Simulation summary

loss of one H atom from adsorbed Si2H6 to the Ir(211) surface, leaving SiH3SiH2* and H*, at a fluorine precoverage of 12.8 atoms per nm², 1.09 nm² cell; optB88-vdW//rev-vdW-DF2 (remark: the same calculation in rev-vdW-DF2 missed its lab check on clean surfaces' barriers; the layer rearranges into a higher form than its reference, and a lower one may exist; an adsorbate has partly split; an adsorbed state may be short-lived; the barrier may be too low, as DFT didn't follow the whole path; an earlier saddle may be higher); activation energy of the reverse reaction from the separately adsorbed products 1.12 eV
reaction SiH3CH3* → CH3* + SiH3* on Si-terminated IrSi(011) (axes b < a < c) precovered with 5.1 F per nm², 1.57 nm² cell; RPBE//rev-vdW-DF2 (remark: the barrier may be too high, as the path starts above the reactants' lowest state; the surface itself rearranges; the layer rearranges into a higher form than its reference, and a lower one may exist); activation energy of the reverse reaction from the separately adsorbed products 3.58 eV; saddle-point energy with respect to the gaseous reactant 3.34 eV